We ran DD-RSH-CAM on tin substituting for titanium (Sn_Ti) in rhombohedral BTO (R3m) (remark: this charge state isn't settled) and found that its dNN(Sn–O) at q = +2 is 1.94 Å, its Δr(Sn) from the lattice site, q = +2 is 0.18 Å, its dNN(Sn–O) at q = +1 is 2.05 Å, its Δr(Sn) from the lattice site, q = +1 is 0.13 Å, its dNN(Sn–O) at q = 0 is 2.04 Å and its Δr(Sn) from the lattice site, q = 0 is 0.13 Å.
We ran r²SCAN on tin substituting for lead (Sn_Pb) in orthorhombic PZO (4-fold oxygen-coordinated 4g site, mean bond distance 2.50 Å) and found that its dNN(Sn–O) at q = -4 is 2.40 Å and its Δr(Sn) from the lattice site, q = -4 is 0.77 Å.